Calculated properties

F on O's site in amorphous Ga-Zn oxide (Ga:Zn = 1:5) by HSE06 hybrid DFT (remark: a learned potential made the glass; not checked against measurements) → standard deviation over sites of the Fermi level, counted upwards from the conduction band minimum, at which the ion takes two electrons and parts into a neutral O vacancy and a distant ion (charge +1) 0.20 eV
F on O's site in amorphous In-Ga oxide (In:Ga = 1:2) by DD-PBE0 (remark: a learned potential made the glass; not checked against measurements) → standard deviation over sites of the Fermi level, counted upwards from the conduction band minimum, at which the ion takes two electrons and parts into a neutral O vacancy and a distant ion (charge +1) 0.27 eV
substitutional chlorine impurity (Cl_O) in an amorphous oxide of In and Ga in the atomic ratio 1:5 by HISS (remark: a learned potential made the glass; not checked against measurements; the sites that gave a value needn't be typical) → standard deviation over sites of the Fermi level, counted upwards from the conduction band minimum, at which the ion takes two electrons and parts into a neutral O vacancy and a distant ion (charge +1) 0.36 eV
substitutional chlorine impurity (Cl_O) in an amorphous oxide of In and Ga in the atomic ratio 1:1 by DD-PBE0 (remark: a learned potential made the glass; not checked against measurements; the sites that gave a value needn't be typical) → standard deviation over sites of the Fermi level, counted upwards from the conduction band minimum, at which the ion takes two electrons and parts into a neutral O vacancy and a distant ion (charge +1) 0.39 eV
single F-for-O substitution in an amorphous InGaZnO4 model obtained by cooling at 3 K ps⁻¹ by HSE06 (relaxed in HSE06) (remark: a learned potential made the glass; not checked against measurements; some of the neutral vacancies are shallow in r2SCAN, and may ionise in a larger cell) → standard deviation over sites of the Fermi level, counted upwards from the conduction band minimum, at which the ion takes two electrons and parts into a neutral O vacancy and a distant ion (charge +1) 0.21 eV
O-site Cl dopant in amorphous InGaZnO (In/Ga/Zn = 10/1/1) by r2SCAN meta-GGA (remark: a learned potential made the glass; not checked against measurements; the sites that gave a value needn't be typical; some of the neutral vacancies are shallow in r2SCAN, and may ionise in a larger cell) → standard deviation over sites of the Fermi level, counted upwards from the conduction band minimum, at which the ion takes two electrons and parts into a neutral O vacancy and a distant ion (charge +1) 0.60 eV